Calculated properties

monoclinic Cl4ISc in C2/m was studied in r²SCAN, of the electrons alone, at long wavelengths, where its birefringence equals 0.511 and its refractive index equals 1.954.

Within r2SCAN, MoTe2O7 in P21/c is found to have a theoretical band gap of 3.1 eV.

MgCdSi2Se6 in C2 was studied in r2SCAN, where its density equals 4.06 g/cm³, its energy above competing phases equals 29 meV/atom and its cohesive energy equals 3.47 eV/atom.

orthorhombic BiBrO2Ra in Cmcm was studied in r²SCAN+rVV10, where its theoretical gap's slope with the logarithm of the volume equals -1.51 eV, its gap's slope with pressure equals 41.4 meV per GPa and its theoretical least direct gap's slope with the logarithm of the volume equals -1.68 eV.

cubic P3Y4 in Pm-3m was studied in r2SCAN, where its phonon-limited resistivity at 300 K equals 66 μΩ cm.

monoclinic BeBrN3 in C2/m was studied in r²SCAN+rVV10, where its density equals 2.44 g/cm³, its energy above competing phases equals 315 meV/atom and its cohesive energy equals 4.21 eV/atom.

Within PBEsol with the coupling to phonons, hexagonal BBeTi in P-6m2 is found to have a Sommerfeld coefficient γ of 3.52 mJ/(mol K²).

LaZnPO in P4/nmm (temperature: 300) was studied in Boltzmann equation in PET-MAD (on a structure that the potential relaxed and DFT didn't), where its free path beyond which half of the heat is carried at 300 K by the Boltzmann equation in a learned potential equals 27.5 nm.

hexagonal B2Hf2In in P63/mmc was studied in PBEsol, where its phonon-limited resistivity at 300 K equals 16 μΩ cm.

tetragonal BeCl4I2 in P-4 was studied in rev-vdW-DF2, where its volume equals 39 Å³/atom.

Within r²SCAN+rVV10, Tl4CaBr6 in C2/m is found to have a volume of 37 Å³/atom.

Within full matrix elements in PBEsol, on HSE06's bands, zinc blende SeZn is found to have a hole mobility from full matrix elements of 81 cm²/(V s).

rhombohedral GaGeS in R-3m was studied in a calculation of effective masses (r²SCAN on HSE06+D3's structure, without spin-orbit coupling) (remark: or more), where its hole mass in the heaviest direction equals 50 mₑ.

Within PBEsol, at 300 K with vibrations, rhombohedral Ag3CuDyMg5 in R3m is found to have a volume at 300 K with vibrations by PBEsol of 19.37 Å³ per atom.

Within r2SCAN, rhombohedral BBe2F2LiO3 in R32 is found to have an electronic permittivity of 1.79.

triclinic Ga3Si6Tc5Zn in P-1 was studied in r2SCAN, where its density equals 7.78 g/cm³ and its cohesive energy equals 5.08 eV/atom.

rhombohedral CN2Pb2S in R-3m was studied in r²SCAN, of the electrons alone, at long wavelengths, where its birefringence equals 0.513 and its refractive index equals 2.850.

Within r²SCAN+rVV10, hexagonal AsHgK in P63/mmc is found to have a density of 6.01 g/cm³, an energy above competing phases of -40 meV/atom, a cohesive energy of 2.02 eV/atom and a states at Fermi level of 0.03 per eV per atom.

ilmenite-type O3TiZn (temperature: 300, grain: 20) was studied in Boltzmann equation in PET-MAD, on a structure that the potential relaxed and DFT didn't, where its share of the lattice thermal conductivity that is tunnelling between modes at 300 K by the Boltzmann equation in a learned potential equals 10 %, its share of the heat-carrying phonons' scattering that is by four-phonon collisions at 300 K by the Boltzmann equation in a learned potential equals 11 %, its free path beyond which half of the heat is carried at 300 K by the Boltzmann equation in a learned potential equals 27.5 nm and its mean lattice thermal conductivity in grains of 20 nm at 300 K by the Boltzmann equation in a learned potential equals 3 W/(m K).

Within r²SCAN+rVV10, cubic Cl6In2Zr in Fm-3m is found to have a net magnetic moment of 0.0 μB/atom.

Within r²SCAN+rVV10, monoclinic As2GeTe2 in C2/m is found to have a density of 5.35 g/cm³, an energy above competing phases of 68 meV/atom, a cohesive energy of 3.01 eV/atom and a states at Fermi level of 0.17 per eV per atom.

Within r²SCAN+rVV10, GaO in Pbca is found to have a net magnetic moment of 0.0 μB/atom.

ScAlSe3 in R3m was studied in r²SCAN+rVV10, where its lowest optical vibration equals 50 cm⁻¹, its highest vibration at Γ, with the longitudinal shift equals 460 cm⁻¹, its total width of the hyperbolic ranges equals 97 cm⁻¹ and its lowest polar vibration equals 122 cm⁻¹.

As measured, InS (Pnnm) has a band gap of 1.9 eV (orthorhombic). Within HSE06, orthorhombic InS in Pnnm is found to have a theoretical band gap of 2.5 eV.